Calculated properties

With HSE, we obtain for LuAlTa2N4O2 in Fmm2 a theoretical band gap of 0.50 eV.
Calculations on La4FeCuCo2Ge8 in Cm (under biaxial strain of -4.5% in the (001) plane, other dimensions fixed) with DFT-LDA yield a theoretical band gap of 0.00 eV.
Calculations on ordered Tl2S0.5Se0.5 in C2/m ((010) plane strained biaxially by -0.8%) with HSE yield a theoretical band gap of 0.00 eV.
Calculations on Ir5Al in P4/mmm (lattice parameters set to Au5Al values) with GGA-PBEsol yield a theoretical band gap of 0.00 eV.
Calculations on Sc5RhPd4 in P4/mmm with HSE yield a theoretical band gap of 0.00 eV.
Calculations on tetragonal palladium(II) fluoride with PBEsol+DMFT yield a theoretical band gap of 3.67 eV.
With LDA (VWN), we obtain for Mg2NiCu3 in R-3m a theoretical band gap of 0.00 eV.
Calculations on Ca2CoTeO6 in P21/c (no spin) with N12 yield a theoretical band gap of 0.00 eV.
Calculations on MoWCo3 in Cc with r²SCAN yield a theoretical band gap of 0.00 eV.
Calculations on Nb2CoAl4 in Cm ((001)-layered antiferromagnetic order) with HSE yield a theoretical band gap of 0.00 eV.
Calculations on Cs2Ca2PAs in I-4m2 with mBJ yield a theoretical band gap of 2.51 eV.
With GGA-PBEsol, we obtain for Ba4SiF4 in C2/m a theoretical band gap of 0.00 eV.
With optB88-vdW, we obtain for Ba6Au3Sb2As in C2/m (ordered C2/m structure) a theoretical band gap of 0.55 eV.
Calculations on Cu2Al2Se3Te in Pm with r2SCAN+D3(BJ) yield a theoretical band gap of 0.25 eV.
Calculations on Zr2SnB in R-3m with HSE yield a theoretical band gap of 0.00 eV.
Calculations on Pd5Cu in P4/mmm with PBEsol+SOC yield a theoretical band gap of 0.00 eV.